type-II clathrate germanium / DFT (r2SCAN) / formation energy per atom 0.04 eV per atom
CaNiCuSi₂ [I4̄m2] / DFT (r2SCAN) / formation energy per atom -0.52 eV per atom
SrAg2AuBr8 [P2/m] / r²SCAN+rVV10 / formation energy per atom -0.74 eV per atom
TiNbSn [Cmcm] / DFT (r2SCAN) / formation energy per atom -0.32 eV per atom
Ba₃P₃I₂ [Pnma] / r²SCAN+rVV10 / formation energy per atom -1.52 eV per atom
CaLa₂MgCo [P4/mmm] / DFT (r2SCAN) / formation energy per atom 0.01 eV per atom
ZrTi [Pmc2₁] / DFT (r2SCAN) / formation energy per atom 0.05 eV per atom
Mg₃BiN [C2/m] / DFT (r2SCAN) / formation energy per atom -0.51 eV per atom
Sr₂NiO₃Cl [P4/nmm] / r²SCAN+U / formation energy per atom -2.34 eV per atom
BaLa4Al5 [P4/mmm] / DFT (r2SCAN) / formation energy per atom -0.31 eV per atom
Y₂Pt₄In₃Si [P4̄m2] / DFT (r2SCAN) / formation energy per atom -0.79 eV per atom
Li₂CaPbBr₆ [R3] / r²SCAN+rVV10 / formation energy per atom -1.68 eV per atom
Ni₂₁Al₂B₆ [Fm3̄m] / DFT (r2SCAN) / formation energy per atom -0.34 eV per atom
Ca₂Pt₄CuAs₃ [P4̄m2] / DFT (r2SCAN) / formation energy per atom -0.75 eV per atom
Rb₆I₅Cl [C2/m] / r²SCAN+rVV10 / formation energy per atom -1.79 eV per atom
HfNbMo [Imma] / DFT (r2SCAN) / formation energy per atom -0.09 eV per atom
SrCa₄La [P4/mmm] / DFT (r2SCAN) / formation energy per atom 0.04 eV per atom
Fe₃Ni₂Pt₂ [C2/m] / DFT (r2SCAN) / formation energy per atom -0.19 eV per atom
PrEr₃S₆ [P2₁/m] / DFT (r2SCAN) / formation energy per atom -2.42 eV per atom
Ti₈ZnSb₂ [C2/m] / DFT (r2SCAN) / formation energy per atom -0.29 eV per atom
RaAl₂Br₈ [P2/c] / r²SCAN+rVV10 / formation energy per atom -1.62 eV per atom
BaSrV₄N₈ [P3̄1m] / DFT (r2SCAN) / formation energy per atom -1.19 eV per atom
C₁₀H₁₁Cl₂NO₂ [Pc] / r²SCAN+rVV10 / formation energy per atom -0.15 eV per atom
Sc₂ZrFe [Imm2] / DFT (r2SCAN) / formation energy per atom 0.04 eV per atom
Ba2RuPtP [P4/nmm] / r²SCAN+rVV10 / formation energy per atom -0.85 eV per atom
LaCoZr₂N₄ [Cmcm] / DFT (r2SCAN) / formation energy per atom -1.50 eV per atom
Rb₃NpF₇ [Cm] / r²SCAN+U / formation energy per atom -3.48 eV per atom
K₂TlCd₂F₇ [I4/mmm] / DFT (r2SCAN) / formation energy per atom -2.54 eV per atom
Sr2Cu2PuS5 [C2/m] / DFT (r2SCAN) / formation energy per atom -1.66 eV per atom
ZnZr₆N₄ [Cmcm] / DFT (r2SCAN) / formation energy per atom -1.51 eV per atom
Pt12Al3Sb [P4/mmm] / DFT (r2SCAN) / formation energy per atom -0.60 eV per atom
La3Al2Si3 [Cmcm] / DFT (r2SCAN) / formation energy per atom -0.67 eV per atom